Zr5Zn2Al (space group I4/mmm) by LDA -> calculated electronic band gap 0.00 eV
cubic BaSnO3 (space group Pm-3m, #221) by HSE -> calculated electronic band gap 2.49 eV [observed: band gap = 2.99 eV (cubic perovskite, single crystal, 297 K, indirect, optical transmission)]
Mg4La4BiAs3O2 (space group Amm2, #38) by r²SCAN -> calculated electronic band gap 0.00 eV
Ba4YSbS8 (space group Cmmm) by HSE -> calculated electronic band gap 1.27 eV
CoCr2Se4 (space group C2/m, #12), +3% (001) biaxial strain by LDA -> calculated electronic band gap 0.00 eV
ordered HgS0.5Te0.5 (space group R3m, #160) by LDA (VWN) -> calculated electronic band gap 0.00 eV
VRe7 (space group P4/mmm) by HSE12 -> calculated electronic band gap 0.00 eV
In4SnTe4 (space group Pa-3) by HSE -> calculated electronic band gap 1.31 eV
RbPbBi (space group P6_3mc, #186), ε_biax = +3% in the (11-20) plane, all other strains zero by PBE0 -> calculated electronic band gap 0.86 eV
ordered PdTe0.5Se1.5 (space group Pc, #7) by HSE -> calculated electronic band gap 0.00 eV
Ti2SSe3 (space group Pmm2) by HSE (remark: doubtful) -> calculated electronic band gap 0.24 eV
Pt2NiAl3 (space group P4/mmm, #123) by PBEsol+DMFT -> calculated electronic band gap 0.00 eV
Cs2CoSeSF (space group Cm, #8) by HSE -> calculated electronic band gap 1.99 eV
Pt3Zn4 (space group R-3m, #166) by HSE -> calculated electronic band gap 0.00 eV
AlB2N3 (space group P-3m1, #164) by optB88-vdW -> calculated electronic band gap 0.41 eV
MnWSe4 (space group P2/c, #13) by HSE -> calculated electronic band gap 0.00 eV